First-principles data

GAM gives V2Sn in I4/mmm (+2% biaxial strain in the (100) plane) a D(E) averaged from about 0.2 eV below to about 0.2 eV above EF of 0.713 states/eV per atom, an average electron speed at the Fermi level of 3.257 10⁵ m/s, an energy relative to the unstrained structure of 9.184 meV atom⁻¹ and a mean in-plane normal stress in the tension-positive convention of 5.046 GPa.

HSE06 predicts that InTlBi2 in #122 has a D(E) averaged from about 0.2 eV below to about 0.2 eV above EF of 0.074 states/eV per atom.

LDA predicts that ScZr2 in #139 has a D(E) averaged from about 0.2 eV below to about 0.2 eV above EF of 1.635 states/eV per atom.

LAK gives InGa3P2Sb2 in #6 a D(E) averaged from about 0.2 eV below to about 0.2 eV above EF of 0.014 states/eV per atom.

HSE12s gives Nb2CuSn in #123 a D(E) averaged from about 0.2 eV below to about 0.2 eV above EF of 0.378 states/eV per atom, an elastic tensor component C11 of 183.8 GPa, an elastic tensor component C12 of 186.3 GPa, an elastic tensor component C13 of 109.8 GPa, an elastic tensor component C33 of 250.7 GPa and an elastic tensor component C44 of 106.1 GPa.

HSE06 predicts that PdAl2Se4 in #121 has a D(E) averaged from about 0.2 eV below to about 0.2 eV above EF of 0.357 states/eV per atom.

HSE06 gives Hf3TiCN3 in #221 a D(E) averaged from about 0.2 eV below to about 0.2 eV above EF of 0.266 states/eV per atom.

BEEF-vdW predicts that Ca2InNi2 in #71 has a D(E) averaged from about 0.2 eV below to about 0.2 eV above EF of 0.753 states/eV per atom.

WC+SOC gives MgScCu2Ga2 in #164 a D(E) averaged from about 0.2 eV below to about 0.2 eV above EF of 0.446 states/eV per atom.

optB88-vdW predicts that TiWCu in #107 has a D(E) averaged from about 0.2 eV below to about 0.2 eV above EF of 1.034 states/eV per atom and an average electron speed at the Fermi level of 2.784 10⁵ m/s.

AM05 predicts that BaCa4Cd in P4/mmm (-1.5% biaxial strain in the (001) plane) has a D(E) averaged from about 0.2 eV below to about 0.2 eV above EF of 1.159 states/eV per atom and a mean in-plane normal stress in the tension-positive convention of -0.370 GPa.

LDA predicts that SiSn in #45 has a D(E) averaged from about 0.2 eV below to about 0.2 eV above EF of 0.198 states/eV per atom.

LDA gives ScZn3 in #225 a D(E) averaged from about 0.2 eV below to about 0.2 eV above EF of 0.294 states/eV per atom and an average electron speed at the Fermi level of 7.826 10⁵ m/s.

N12 predicts that Ga5N4As in #119 has a D(E) averaged from about 0.2 eV below to about 0.2 eV above EF of 0.086 states/eV per atom.

r²SCAN+rVV10 gives CoBiTe in Pmn21 a D(E) averaged from about 0.2 eV below to about 0.2 eV above EF of 0.390 states/eV per atom.

rev-vdW-DF2 predicts that Nb3S5Te in #8 has a D(E) averaged from about 0.2 eV below to about 0.2 eV above EF of 0.981 states/eV per atom.

r²SCAN predicts that Zn2Al3 in #166 has a D(E) averaged from about 0.2 eV below to about 0.2 eV above EF of 0.329 states/eV per atom, a free-carrier plasma energy averaged over all directions of 10.26 eV, a Drude ħω_p (ab-plane component) of 10.14 eV, a free-carrier plasma energy in the c direction of 10.48 eV, an orientationally averaged ρλ figure of merit of 6.564 10⁻¹⁶ Ω m² and a bulk resistivity × MFP, basal plane of 6.579 10⁻¹⁶ Ω m².

HSE06 predicts that LaY2In3 in #123 has a D(E) averaged from about 0.2 eV below to about 0.2 eV above EF of 0.427 states/eV per atom, a Voigt–Reuss–Hill shear modulus of 28.90 GPa, a VRH Young's modulus of 74.27 GPa, an elastic tensor component C11 of 73.92 GPa, an elastic tensor component C12 of 47.97 GPa and an elastic tensor component C13 of 49.76 GPa.

r²SCAN gives NiCuZnAl in F-43m a D(E) averaged from about 0.2 eV below to about 0.2 eV above EF of 0.318 states/eV per atom and an average electron speed at the Fermi level of 9.561 10⁵ m/s.

r²SCAN predicts that VPd2Ni in #123 has a D(E) averaged from about 0.2 eV below to about 0.2 eV above EF of 1.222 states/eV per atom and an average electron speed at the Fermi level of 3.184 10⁵ m/s.

vdW-DF3-opt2 gives HfTiCu in #129 a D(E) averaged from about 0.2 eV below to about 0.2 eV above EF of 0.622 states/eV per atom.

LDA gives ZrMo2N in #129 (on the lattice of ZrNb2N) a D(E) averaged from about 0.2 eV below to about 0.2 eV above EF of 0.627 states/eV per atom.

optB86b-vdW gives MoNb3C2N2 in P3m1 a D(E) averaged from about 0.2 eV below to about 0.2 eV above EF of 0.313 states/eV per atom.

r²SCAN gives YPdZn in #63 a D(E) averaged from about 0.2 eV below to about 0.2 eV above EF of 0.522 states/eV per atom, a free-carrier plasma energy averaged over all directions of 4.739 eV and an orientationally averaged ρλ figure of merit of 14.05 10⁻¹⁶ Ω m².

LAK gives Ti3Mo5 in #99 (remark: doubtful) a D(E) averaged from about 0.2 eV below to about 0.2 eV above EF of 0.892 states/eV per atom.

SCAN predicts that Mn2PtGe in #123 has a D(E) averaged from about 0.2 eV below to about 0.2 eV above EF of 0.540 states/eV per atom, an average electron speed at the Fermi level of 4.796 10⁵ m/s, an electron spin polarization in an energy window around EF of 4.93 % and a largest on-site spin moment of 3.902 μB.

HSE06 gives Ca4ZnAl in #123 a D(E) averaged from about 0.2 eV below to about 0.2 eV above EF of 0.635 states/eV per atom.

optB88-vdW gives ScZrN2 in #123 a D(E) averaged from about 0.2 eV below to about 0.2 eV above EF of 0.230 states/eV per atom and an average electron speed at the Fermi level of 8.468 10⁵ m/s.

rVV10 predicts that Ge3S2Se2Te2 in P3m1 (on the lattice of Sn3S2Se2Te2) has a D(E) averaged from about 0.2 eV below to about 0.2 eV above EF of 0.740 states/eV per atom.

r²SCAN+rVV10 predicts that VPd7 in #139 (+2% uniaxial strain along [110]) has a D(E) averaged from about 0.2 eV below to about 0.2 eV above EF of 0.883 states/eV per atom.

Experiment gives Ni2Si (Pnma) a plasma energy of 2.4 eV (optical). r²SCAN+rVV10 gives Ni2Si in #59 a D(E) averaged from about 0.2 eV below to about 0.2 eV above EF of 0.388 states/eV per atom, a free-carrier plasma energy averaged over all directions of 4.321 eV and an orientationally averaged ρλ figure of merit of 12.82 10⁻¹⁶ Ω m².

GGA-PBEsol predicts that Y3Au2Ga in #123 (+1.5% uniaxial strain along [100]) has a D(E) averaged from about 0.2 eV below to about 0.2 eV above EF of 0.596 states/eV per atom, an energy relative to the unstrained structure of 1.356 meV atom⁻¹ and a uniaxial stress (tension positive) of 1.018 GPa.